| formula | symmetry | system | theory | result |
|---|---|---|---|---|
| WGe2 (tungsten digermanide) | No. 139 | - | OFR2 | calculated energy band gap 0.00 eV |
| Ca2AsCl | P4/mmm | - | GGA-PBEsol | volume 24.8 Å³ per atom |
| Mg2CdO3 | No. 164 | +0.8% isotropic strain within the (10-10) plane | mBEEF | calculated energy band gap 2.60 eV |
| Sn9Si | R3m | +3% biaxial strain in the (0001) plane, other dimensions held | HSE | calculated energy band gap 0.00 eV |